{"compound": "hexagonal AuSrAs", "space_group": "#194", "method": "optB88-vdW", "remark": "without LO-TO splitting", "top optical phonon [cm⁻¹]": 157}
{"compound": "orthorhombic Al2GaAs3", "space_group": "#21", "system": "on the lattice of GaAl2P3", "method": "DFT-PBEsol", "calculated smallest direct gap [eV]": 1.163}
{"compound": "monoclinic Sc2LuS4", "space_group": "#12", "method": "vdW-DF2", "density of states within about 0.2 eV of the Fermi level [states/eV per atom]": 0.384}
{"compound": "rhombohedral ZrSc2CaO6", "space_group": "#146", "method": "MACE-MPA-0+D3(BJ) (machine-learned potential)", "volume [Å³ per atom]": 12.6}
{"compound": "orthorhombic PtV5", "space_group": "#65", "method": "MACE-MPA-0 (machine-learned potential)", "shear modulus (Hill average) [GPa]": 71.82, "Young's modulus (Hill average) [GPa]": 193.8, "Poisson's ratio (Hill average)": 0.349, "longitudinal speed of sound in a polycrystal [km/s]": 5.838, "transverse speed of sound in a polycrystal [km/s]": 2.808, "elastic Debye temperature [K]": 393.1}
{"compound": "BaPd2P4", "space_group": "I4/mmm", "method": "DFT-r2SCAN", "lowest optical phonon at the zone centre (negative if imaginary) [cm⁻¹]": 75.52}
{"compound": "rhombohedral Al5PSb4", "space_group": "#160", "system": "at 1.5 GPa", "method": "DFT-r2SCAN", "calculated smallest direct gap [eV]": 0.699}
{"compound": "orthorhombic I3F", "space_group": "#36", "method": "PBEsol+D3", "volume [Å³ per atom]": 33.2}